With r2SCAN, we obtain for Ca4Al6O13 (tetracalcium trialuminate) (space group I-43m, #217) an electron effective mass of 0.48 electron masses.
Calculations on ZnC2H6 (space group P21/c, #14) with r2SCAN+rVV10 yield an electron effective mass of 0.97 electron masses.
With r2SCAN+rVV10, we obtain for AsCl6KTl2 (space group R-3, #148) an electron effective mass of 1.40 electron masses.
With r2SCAN, we obtain for ClF6K2Sb (space group P1, #1) an electron effective mass of 1.00 electron masses.
With r2SCAN+rVV10, we obtain for ordered Mg0.5Zn0.5Se (space group P3m1, #156) an electron effective mass of 0.17 electron masses.
With r2SCAN+U, we obtain for AgNi2TeO6 (space group P1) an electron effective mass of 2.10 electron masses.
With r2SCAN+rVV10, we obtain for Br6CaCu2K2 (space group C2/m, #12) an electron effective mass of 0.45 electron masses.
With r2SCAN, we obtain for K2O2Sn (space group P212121, #19) an electron effective mass of 1.80 electron masses.